Formula; Case; Method; Remark; Isotropic component of the ¹⁷O hyperfine tensor [MHz]; Principal ¹⁷O hyperfine coupling constant of smallest magnitude [MHz]; Intermediate-magnitude ¹⁷O A-tensor principal component [MHz]; ¹⁷O hyperfine coupling A_zz (largest-magnitude principal value) [MHz]
amorphous InGaZnO4 (cooled at 3 K/ps); "O atom (neighbours Zn at 1.93 Å (which has 4 O), Zn at 1.95 Å (4 O), In at 2.09 Å (4 O); 2.31 Å from the defect) at an O vacancy (charge +1; the missing O was bonded to 1 In, 1 Ga and 2 Zn; nearest metals Zn at 1.9 Å, Ga at 2.0 Å, In at 2.5 Å, Zn at 2.9 Å and Ga at 3.7 Å)"; r2SCAN meta-GGA; "not checked against measurements; a learned potential made the glass; this form is never the stable one in HSE06"; -35.8; -24.6; -24.8; -58.0